Relaxed structures from a DFT study of InCp adsorbed on hydroxylated bixbyite In2O3(111), with 3.4 bridging OH per nm²

They can include metastable forms and reference structures, such as a clean host or a free molecule. Learned potentials proposed many of the starting structures, and made any amorphous part.

A slab (C5H17In49O78), relaxed in r2SCAN+rVV10 with the first 49 atoms held:
149
Lattice="14.3236 0 0 -7.1618 12.4046 0 0 0 32" pbc="T T F"
H 4.276 0.312 5.001
H 11.913 3.546 5
H 5.291 8.563 5
H 0.086 6.326 5.257
H -1.729 9.163 5.256
H 1.632 9.319 5.257
O 4.125 0.157 5.938
O 12.12 3.493 5.937
O 5.232 8.755 5.94
O -0.043 6.332 6.211
O 1.694 9.202 6.211
O -1.659 9.272 6.21
O 3.449 5.996 6.622
O -3.696 6.417 6.621
O 0.241 12.394 6.621
O 8.838 3.029 6.812
O 5.363 3.233 6.812
O 7.277 6.14 6.812
O 10.528 0.131 6.859
O 2.008 3.218 6.858
O 8.942 9.053 6.859
In -1.904 5.331 7.169
In 3.492 8.091 7.17
In -1.595 11.385 7.169
In 3.666 1.933 7.328
In 7.031 1.986 7.265
In 10.812 2.209 7.328
In 9.084 5.096 7.264
In 5.364 5.319 7.264
In 7 8.26 7.328
In -0.003 8.269 7.389
In 1.7 5.216 7.525
In -3.497 8.32 7.525
In 1.79 11.269 7.525
In 0.347 2.245 7.673
In -5.394 10.978 7.673
In 5.04 11.583 7.672
O 1.87 0.644 7.817
O 12.826 1.298 7.816
O 6.782 10.46 7.818
O -0.257 4.351 8.133
O 3.517 10.007 8.134
O -3.268 10.448 8.133
O 5.279 0.783 8.196
O 11.002 4.181 8.196
O 5.197 7.437 8.195
O -1.653 7.294 8.305
O 1.667 7.327 8.305
O -0.021 10.185 8.306
O 7.315 2.241 9.34
O 5.441 4.952 9.337
O 8.731 5.218 9.343
O 10.543 1.864 9.545
O 3.482 2.337 9.543
O 7.44 8.212 9.544
O 1.948 4.887 9.698
O -3.904 8.268 9.709
O 1.961 11.638 9.7
O 0.28 2.028 9.866
O -5.559 11.138 9.86
O 5.256 11.646 9.86
In 12.529 1.339 10.141
In 2.051 0.871 10.173
In 5.411 1.273 10.213
In 10.502 4.064 10.201
In 5.559 7.071 10.209
In 6.883 10.19 10.166
In 7.141 4.138 10.346
In 0.01 4.156 10.293
In -3.579 10.33 10.316
In 3.573 10.322 10.312
In -2.029 7.393 10.42
In 8.76 1.179 10.451
In 3.815 4.21 10.478
In 1.803 6.933 10.452
In 8.89 6.995 10.468
In 0.264 10.477 10.453
O -0.284 6.255 10.815
O 1.884 9.027 10.797
O -1.6 9.506 10.815
O -1.929 3.398 10.946
O 5.192 9.035 10.963
O -3.267 12.377 10.976
O 6.894 0.046 11.158
O 10.872 5.946 11.169
O 3.772 6.418 11.153
O 5.606 3.033 11.395
O 8.872 3.378 11.381
O 6.994 6.018 11.412
O 12.574 0.936 12.342
O 1.622 0.997 12.328
O 7.166 10.487 12.33
O 9.166 0.882 12.49
O 0.259 3.989 12.515
O 3.328 4.074 12.494
O 8.969 7.438 12.518
O -3.887 10.16 12.498
O 3.599 10.652 12.508
O 1.524 6.981 12.832
O -1.795 7.59 12.907
O 0.371 10.208 12.856
In -1.607 2.998 13.025
In -0.298 6.033 12.999
In 2.113 9.078 12.978
In -1.766 9.684 12.99
In 5.356 9.405 13.122
In -3.69 12.337 13.128
In 7.145 12.403 13.224
In 3.51 6.058 13.348
In -3.624 6.498 13.268
In 0.145 12.372 13.346
In 8.83 2.87 13.365
In 10.832 0.127 13.501
In 1.893 2.932 13.499
In 5.199 3.148 13.461
In 7.249 6.313 13.484
In 8.729 9.322 13.479
O 3.8 8.138 13.807
O -1.809 11.605 13.805
O 6.996 2.067 13.932
O 5.494 5.214 13.938
O -2.067 4.991 13.956
O 3.652 1.828 14.078
O 10.875 2.425 14.135
O 6.916 8.317 14.089
O 9.195 4.962 14.15
O -0.026 1.958 14.398
O -5.505 11.422 14.419
O 5.45 11.492 14.443
O 2.136 4.785 14.727
O -4.085 8.189 14.712
O 1.946 11.964 14.746
H -0.281 1.995 15.331
In 10.832 4.164 15.338
H 5.517 11.383 15.398
H -5.414 11.55 15.37
H 2.358 4.72 15.661
H -4.22 8.045 15.653
H 1.893 12.197 15.678
H -0.889 4.19 17.344
H -0.795 1.527 17.391
C 12.634 2.136 17.441
C -1.728 3.512 17.417
C 11.202 3.92 17.532
H 11.037 0.585 17.645
C 11.306 1.631 17.598
C 10.435 2.69 17.685
H 9.366 2.644 17.84
H 10.903 4.862 17.982

A slab (C5H17In49O78), relaxed in r2SCAN+rVV10 with the first 49 atoms held:
149
Lattice="14.3236 0 0 -7.1618 12.4046 0 0 0 32" pbc="T T F"
H 4.276 0.312 5.001
H 11.913 3.546 5
H 5.291 8.563 5
H 0.086 6.326 5.257
H -1.729 9.163 5.256
H 1.632 9.319 5.257
O 4.125 0.157 5.938
O 12.12 3.493 5.937
O 5.232 8.755 5.94
O -0.043 6.332 6.211
O 1.694 9.202 6.211
O -1.659 9.272 6.21
O 3.449 5.996 6.622
O -3.696 6.417 6.621
O 0.241 12.394 6.621
O 8.838 3.029 6.812
O 5.363 3.233 6.812
O 7.277 6.14 6.812
O 10.528 0.131 6.859
O 2.008 3.218 6.858
O 8.942 9.053 6.859
In -1.904 5.331 7.169
In 3.492 8.091 7.17
In -1.595 11.385 7.169
In 3.666 1.933 7.328
In 7.031 1.986 7.265
In 10.812 2.209 7.328
In 9.084 5.096 7.264
In 5.364 5.319 7.264
In 7 8.26 7.328
In -0.003 8.269 7.389
In 1.7 5.216 7.525
In -3.497 8.32 7.525
In 1.79 11.269 7.525
In 0.347 2.245 7.673
In -5.394 10.978 7.673
In 5.04 11.583 7.672
O 1.87 0.644 7.817
O 12.826 1.298 7.816
O 6.782 10.46 7.818
O -0.257 4.351 8.133
O 3.517 10.007 8.134
O -3.268 10.448 8.133
O 5.279 0.783 8.196
O 11.002 4.181 8.196
O 5.197 7.437 8.195
O -1.653 7.294 8.305
O 1.667 7.327 8.305
O -0.021 10.185 8.306
O 7.317 2.238 9.34
O 5.442 4.95 9.337
O 8.731 5.215 9.344
O 10.545 1.863 9.546
O 3.481 2.335 9.542
O 7.438 8.212 9.541
O 1.941 4.886 9.702
O -3.907 8.271 9.708
O 1.964 11.639 9.701
O 0.279 2.03 9.869
O -5.559 11.139 9.86
O 5.257 11.648 9.863
In 12.53 1.34 10.145
In 2.05 0.871 10.174
In 5.413 1.271 10.212
In 10.503 4.064 10.202
In 5.559 7.067 10.209
In 6.883 10.189 10.165
In 7.143 4.135 10.348
In 0.005 4.156 10.301
In -3.584 10.329 10.317
In 3.574 10.319 10.309
In -2.031 7.391 10.408
In 0.27 10.478 10.448
In 8.764 1.18 10.456
In 3.814 4.21 10.473
In 1.799 6.929 10.455
In 8.885 6.995 10.464
O -0.293 6.257 10.828
O 1.883 9.022 10.797
O -1.599 9.5 10.805
O -1.931 3.395 10.955
O 5.192 9.033 10.957
O -3.265 12.374 10.978
O 6.895 0.045 11.16
O 10.872 5.955 11.16
O 3.769 6.417 11.153
O 5.606 3.031 11.393
O 8.876 3.367 11.381
O 6.994 6.013 11.413
O 1.623 0.994 12.331
O 7.166 10.488 12.328
O 12.572 0.942 12.36
O 9.172 0.88 12.498
O 0.251 3.992 12.537
O 3.326 4.069 12.485
O 8.959 7.446 12.509
O -3.884 10.16 12.51
O 3.601 10.647 12.503
O 1.518 6.971 12.845
O 0.377 10.214 12.843
In -1.621 3 13.042
In -0.315 6.038 13.013
O -1.794 7.607 12.956
In 2.112 9.072 12.976
In -1.748 9.699 12.962
In 5.354 9.396 13.113
In -3.689 12.337 13.131
In 7.148 12.399 13.227
In 3.512 6.053 13.35
In -3.633 6.515 13.253
In 0.145 12.376 13.347
In 8.835 2.867 13.372
In 10.833 0.114 13.502
In 1.896 2.934 13.499
In 5.2 3.148 13.457
In 7.256 6.306 13.49
In 8.72 9.318 13.487
O 3.797 8.134 13.806
O -1.806 11.603 13.816
O 6.996 2.066 13.928
O -2.111 4.985 13.897
O 5.495 5.21 13.937
O 3.654 1.827 14.079
O 9.159 4.958 14.115
O 6.905 8.312 14.075
O 10.863 2.426 14.195
O -0.008 1.955 14.413
O -5.505 11.415 14.428
O 5.452 11.483 14.446
O 1.94 11.953 14.734
O 2.193 4.768 14.758
O -4.242 8.055 14.753
In 10.809 4.234 15.33
H -0.181 2.011 15.361
H -3.656 8.364 15.45
H 5.525 11.334 15.396
H -5.432 11.544 15.381
H 2.539 4.651 15.648
H 1.888 12.014 15.692
H 0.304 4.604 16.834
H -0.864 6.996 16.826
C -1.365 6.063 17.043
C -0.738 4.782 17.058
C -1.684 3.823 17.348
C -2.706 5.911 17.324
H -3.453 6.687 17.417
H -1.527 2.761 17.479
C 11.35 4.487 17.484
H 10.532 4.096 18.078
